Calculations on ZnAg$_{6}$Ni [P4/mmm, #123] with MACE-MPA-0 (machine-learned potential) yield an E$_{f}$ of 0.08 eV per atom. With r²SCAN+rVV10, we obtain for AgNi$_{2}$Sc [P4/mmm, #123] an E$_{f}$ of -0.24 eV per atom. Calculations on Pt3Cu2Al2 [R3m] with r²SCAN yield an E$_{f}$ of -0.37 eV per atom. Calculations on Ir2NiGe4 [C2/m] with MACE-MPA-0 (machine-learned potential) yield an E$_{f}$ of -0.25 eV per atom. With MACE-MPA-0 (machine-learned potential), we obtain for AgCuB$_{2}$S$_{4}$ [I-4, #82] an E$_{f}$ of -0.26 eV per atom. With GGA-PBEsol, we obtain for Ni$_{9}$TiZrY [R3m, #160] an E$_{f}$ of -0.41 eV per atom. Calculations on Nb3GaN [Cmcm] with PET-OMat-S (machine-learned potential) yield an E$_{f}$ of -0.70 eV per atom. Calculations on Cu$_{4}$CaSrO$_{4}$ [I-4m2, #119] with r²SCAN yield an E$_{f}$ of -1.55 eV per atom.